Li<sub>9</sub>Cu<sub>5</sub>Si<sub>5</sub> (space group I-4), wavelength: 532, thickness: 10; PBEsol; a* value: 2; color coordinate b*: 75; C*: 75; solar absorptance of a flat surface: 24 %; daylight transmittance at a film thickness of 10 nm: 81 %; bandwidth of hyperbolic dispersion: 0.00 eV
K2WCl6 (space group I4/mmm); r²SCAN+rVV10; total magnetic moment per atom: 0.00 Bohr magnetons per atom
CaPb<sub>3</sub>F<sub>8</sub> (space group Pm-3m); r2SCAN; mean atomic volume: 16.3 Å3/atom
Cu<sub>6</sub>P<sub>2</sub>S (space group Immm); r2SCAN; mass density: 6.36 g/cm³; formation energy ΔE<sub>cp</sub> relative to the most competing phases: 27 meV/atom; cohesive energy: 3.81 eV atom⁻¹; electronic DOS g(E<sub>F</sub>): 0.37 per eV per atom
SrZn<sub>2</sub>Si<sub>2</sub> (space group I4/mmm); r2SCAN; ρ<sub>ph</sub>(300 K) along the best-conducting direction (r2SCAN): 20.98 μΩ cm; resistivity anisotropy ρ<sub>max</sub>/ρ<sub>min</sub> (r2SCAN): 1.55; phonon contribution to the resistivity at 77 K (Ziman formula, r2SCAN meta-GGA): 3.97 μΩ cm; phonon-limited (1/ρ)(dρ/dT) at T = 300 K from r2SCAN: 0.365 % per K; electron momentum relaxation time at 300 K (Drude model): 11.9 fs; unscreened plasma frequency ω<sub>p</sub> from the r²SCAN functional: 4.17 eV
ZnHfF6 (space group R-3); r2SCAN; electronic contribution to the dielectric constant: 2.20; min. optical phonon freq. (Γ point): 90 1/cm; frequency of the highest optical mode at the Γ point (LO–TO splitting included): 651 1/cm
Al<sub>2</sub>GeSiS<sub>2</sub> (space group P2<sub>1</sub>/m); HSE06; mean atomic volume: 23.4 Å3/atom
Li<sub>2</sub>Si (space group R-3m); r²SCAN+rVV10; intraband plasma frequency maximised over crystal directions: 4.81 eV; range of the plasma energy ħω_p over all directions (highest minus lowest): 2.35 eV